{"formula": "CdPbSe₄Sn₂", "sg": "Pmmm", "xc": "GGA-PBEsol", "lattice constant a [Å]": 4.157, "lattice constant b [Å]": 5.956, "lattice constant c [Å]": 8.343, "density [g/cm³]": 7.017, "mean distance to the nearest neighbour [Å]": 2.898, "mean distance from Se to its 6 nearest neighbours [Å]": 2.957}
{"formula": "W2MoReS8", "sg": "Imm2", "case": "Sb substituting for W, 1 in 4", "xc": "r2SCAN+rVV10", "lattice constant a [Å]": 3.287, "lattice constant b [Å]": 24.24, "lattice constant c [Å]": 5.625, "mean distance from the doped site to its 6 nearest neighbours [Å]": 2.534, "change in volume per atom [%]": 3.522}
{"formula": "ordered In₀.₅Ga₀.₅P₀.₂₅Sb₀.₇₅", "sg": "R-3m", "xc": "r²SCAN", "lattice constant a [Å]": 4.007, "lattice constant c [Å]": 41.49, "density [g/cm³]": 6.610, "mean distance to the nearest neighbour [Å]": 2.794, "shortest distance between two atoms [Å]": 2.757}
{"formula": "ordered Ba₀.₅Sr₀.₅SeO₄", "sg": "R-3", "xc": "r²SCAN", "lattice constant a [Å]": 5.333, "lattice constant c [Å]": 23.07}
{"formula": "wolframite-type O₄ScTa", "case": "K-for-Sc substitution, 1 in 8", "xc": "HSE", "lattice constant a [Å]": 4.827, "lattice constant b [Å]": 5.740, "lattice constant c [Å]": 5.198, "mean distance from the doped site to its 6 nearest neighbours [Å]": 2.489, "change in volume per atom [%]": 3.246}
{"formula": "ordered TiMoSe₀.₅Te₃.₅", "sg": "P3m1", "case": "P-for-Te substitution (site 2 of 7), 1 in 21", "xc": "r2SCAN+rVV10", "lattice constant a [Å]": 3.609, "lattice constant c [Å]": 27.69, "mean distance from the doped site to its 3 nearest neighbours [Å]": 2.409, "change in volume per atom [%]": 0.012}
{"formula": "CoCu₂Zr", "sg": "Fmmm", "xc": "r²SCAN", "lattice constant a [Å]": 5.089, "lattice constant b [Å]": 5.093, "lattice constant c [Å]": 8.298, "density [g/cm³]": 8.563, "mean distance to the nearest neighbour [Å]": 2.544, "mean distance from Zr to its 12 nearest neighbours [Å]": 2.679}
{"formula": "double perovskite Ca₂InO₆Os", "case": "Al-for-In substitution, 1 in 4", "xc": "HSE", "remark": "not the ground state", "lattice constant a [Å]": 5.443, "lattice constant b [Å]": 5.609, "lattice constant c [Å]": 9.476, "mean distance from the doped site to its 6 nearest neighbours [Å]": 1.982, "change in volume per atom [%]": -2.733}